First-principles data

DFT-PBEsol gives Hf2TiSiO8 in Cmm2 a ρ_calc of 7.282 g/cm³, a mean nearest-neighbor separation of 1.891 Å, an a of 6.479 Å, a b lattice parameter of 6.531 Å, a c of 6.046 Å and an average distance from the Hf site to its 6 nearest neighbors of 2.062 Å.
DFT-PBE gives GaTaCl8 in P2 (remark: doubtful: it includes the strain energy of another functional's geometry) a formation energy of -1.3 eV atom⁻¹.
DFT-PBE gives monoclinic lithium zirconate (+3% biaxial strain parallel to (001)) a V/N of 11 Å³/atom.
DFT-PBE predicts that MoSb2 in Pnnm, no. 58 has a near-Fermi-level density of states (DOS, window half-width ≈ 0.2 eV) of 0.843 states/eV per atom.
DFT-PBEsol predicts that ZrO2 in P42/nmc (+1.2% biaxial strain in the (001) plane) has a minimum optical phonon frequency ω_min at the Γ point (imaginary modes negative) of 86.49 cm⁻¹.
DFT (LDA) gives WMo3S4Te4 in Pm (+1% biaxial strain in the (001) plane) a calculated electronic band gap of 0.0 eV.
DFT (LDA) predicts that Te2SiO6 in P2_1/c, no. 14 has a V/N of 13 Å³/atom.
DFT-PBEsol predicts that an isolated sheet of InS (indium monosulfide) has a calculated lowest direct band-gap energy E_dir of 1.731 eV.
PET-OMAD-S+D3(BJ) (machine-learned potential) predicts that BiSbSe3 in R3m, no. 160 (-0.5% biaxial strain parallel to (0001)) (remark: without LO-TO splitting) has a highest Γ-point phonon frequency of 201 cm⁻¹.
DFT-PBEsol predicts that maricite sodium manganese phosphate in Pnma, no. 62 ((100)-plane biaxial strain: -1.5%, cell clamped out of plane) (remark: not the ground state) has a largest atomic spin magnetic moment of 4.050 μB, a total energy per atom referenced to zero strain of 3.488 meV atom⁻¹ and an average in-plane stress (tensile positive) of -3.279 GPa.
MACE-MPA-0 (machine-learned potential) gives SrCaTi2O6 in I-42m, no. 121 a V/N of 12 Å³/atom.
GFN1-xTB (tight binding) predicts that InGa3P4 in Cm has a V/N of 23 Å³/atom.